Calculated properties

Q: What does r2SCAN meta-GGA give for the Zr2Ni2Sn(110) surface (P4/mbm) (terminated by Zr over Ni)?
A: The E_vac − EF is 3.45 eV.

Task: estimate the r2SCAN meta-GGA result for the Cu6Zn3Sn3Se4S8(20-1) surface (Cm) (terminated by Cu6Se4S2 over Zn3Sn3S6).
Answer: E_vac − EF 5.64 eV

Task: estimate the r2SCAN meta-GGA result for the UMn2(111) surface (Fd-3m) (terminated by 3 Mn over U).
Answer: E_vac − EF 3.75 eV

Q: What does r2SCAN meta-GGA give for the Sc2WMn3(001) surface (C2/m) (terminated by Mn over Sc)?
A: The E_vac − EF is 3.29 eV.

Q: What does r2SCAN meta-GGA give for the Zn3Al5(104) surface (P4/mmm) (terminated by Zn3Al5 over Zn3Al5)?
A: The E_vac − EF is 4.13 eV.

Q: What does r2SCAN meta-GGA give for the La6NiGa2(11-20) surface (P-62m) (terminated by La over NiGa2)?
A: The E_vac − EF is 2.84 eV.

Q: What does r2SCAN meta-GGA give for the ZnTi6N4(010) surface (Cmcm) (terminated by 2 Ti over Zn)?
A: The E_vac − EF is 4.03 eV.

Task: estimate the r2SCAN meta-GGA result for the Sr2Ir(111) surface (Fm-3m) (terminated by Sr over Ir).
Answer: E_vac − EF 2.38 eV